DFT results

DFT-PBEsol predicts that hexagonal Sc$_{3}$Zn$_{4}$Si$_{2}$ in P$\bar{6}$2m, No. 189 has a ΔH$_{f}$ of -0.61 eV atom⁻¹.
BEEF-vdW gives the (11$\bar{2}$0) facet of trigonal CoAg$_{3}$Cu$_{2}$ in P3m1, No. 156 (4.1 Å thick film) a spin polarization near E$_{F}$ of -33.87 % and a largest atomic spin magnetic moment of 1.883 μB.
DFT-r2SCAN gives a W-for-Al substitution ($\mathrm{W_{Al}}$) in CuAl$_{2}$O$_{4}$ spinel (on 1 of 16 sublattice sites) an electronic density of states near the Fermi level (within about 0.4 eV) of 0.246 states/eV per atom, a spin polarization near E$_{F}$ of -97.39 %, a total magnetic moment per cell of 5 μB and a largest atomic spin magnetic moment of 0.499 μB.
HISS gives the (010) facet of orthorhombic Fe$_{4}$Co$_{3}$PtNi$_{2}$ in Amm2, No. 38 (5.4 Å thick film) a magnetic moment per atom of 2.05 μ_B/atom.
HSE12 predicts that a neutral missing Se atom ($\mathrm{v_{Se}}$) (site 2 of 5) in trigonal Pt$_{4}$S$_{2}$Se$_{5}$Te in P3m1, No. 156 (36 atoms/cell) has an electronic density of states near the Fermi level (within about 0.4 eV) of 0.194 states/eV per atom.
DFT-r2SCAN gives a Ca-for-Mg substitution ($\mathrm{Ca_{Mg}}$) (site 2 of 3) in monoclinic SrMg$_{9}$Y$_{2}$ in C2/m, No. 12 (on 1 of 27 sublattice sites) (remark: doubtful: it includes the strain energy of another functional's geometry) an energy of substitution of 0.52 eV.
HISS predicts that the (10-10) surface of Ti2InN in P63/mmc (13.2 Å film) has an electronic density of states near the Fermi level (within about 0.2 eV) of 0.429 states/eV per atom.
DFT-r2SCAN predicts that a neutral missing S atom ($\mathrm{v_{S}}$) in tetragonal Tl$_{6}$SBr$_{4}$ in P4/mnc, No. 128 (44 atoms per supercell, pure elements as reference) has an E$_{form}$ of 2.73 eV.
vdW-DF-C09 gives trigonal SnBiTe$_{3}$ in P$\bar{3}$1m, No. 162 a ΔH$_{f}$ of -0.16 eV atom⁻¹.
DFT-r2SCAN gives hexagonal YTiPt in P$\bar{6}$2m, No. 189 a volume per atom of 20.6 Å³/atom.
DFT-r2SCAN gives Cd substituting for Pd in PdAl2 in Fm-3m (1 in 16) (remark: doubtful) an electronic density of states near the Fermi level (within about 0.4 eV) of 0.312 states/eV per atom.
HSEsol predicts that Sn7SiGe8 in Cm has an electronic density of states near the Fermi level (within about 0.4 eV) of 0.080 states/eV per atom.
DFT-r2SCAN predicts that the (001) facet of orthorhombic CaPtGa$_{2}$ in Cmcm, No. 63 (10.4 Å thick film) has a vacuum work function of 4.13 eV.
SevenNet-l3i5 (machine-learned potential) predicts that hexagonal NbMo$_{2}$C$_{3}$ in P$\bar{6}$2c, No. 190 has a volume per atom of 10.8 Å³/atom.
DFT-r2SCAN gives tetragonal CaZn$_{2}$GaAl in I$\bar{4}$m2, No. 119 a volume per atom of 18.8 Å³/atom.
DFT-r2SCAN gives orthorhombic Ir$_{3}$Fe$_{3}$Ni in Cmcm, No. 63 (remark: not the ground state) an electronic density of states near the Fermi level (within about 0.4 eV) of 0.926 states/eV per atom, a spin polarization near E$_{F}$ of -24.58 % and a largest atomic spin magnetic moment of 3.100 μB.